Compound  Case  Functional  Remark  Result
W(110), with half a layer of O in threefold hollows (2×1)  reaction MoO2Cl2 → MoO2Cl* + Cl*, 1.13 nm² cell, gas at 10 Pa  transition-state theory on optB88-vdW//r²SCAN+rVV10  r2SCAN+rVV10 missed its lab check on sticking probabilities; a bond of the adsorbed molecule is much longer than in the gas; a lower path may exist; a structure isn't fully relaxed; other bonds change too  k_B T² d ln k/dT for the reaction from the adsorbed state at 250 °C 0.25 eV; log10 of the rate constant from the adsorbed state in s⁻¹ at 250 °C 11.0; log10 of the site-normalized forward reaction rate in s⁻¹ at 250 °C, treating the reaction as irreversible 4.2
clean Cu(111) surface  reaction [C2H3O2]* + Ru(EtCp)(dmpd) → dmpd* + [C2H3O2]Ru(EtCp)* (Ru(EtCp)(dmpd) = (2,4-dimethylpentadienyl)(ethylcyclopentadienyl)ruthenium) at a full inhibitor layer of acetic acid (bound by AcOH → C2H3O2* + ½ H2; 6.7 per nm²), A = 1.48 nm², P = 10 Pa  transition-state theory on rev-vdW-DF2//r²SCAN+rVV10  not checked against measurements; a surface atom is drawn up, over an unknown barrier; from a constrained structure, not a true saddle; with estimated vibrations  k_B T² d ln k/dT for the reaction from the adsorbed state at 250 °C 4.25 eV; log10 of the rate constant from the adsorbed state in s⁻¹ at 250 °C -26.9; log10 of the reactive sticking probability at 250 °C -43.2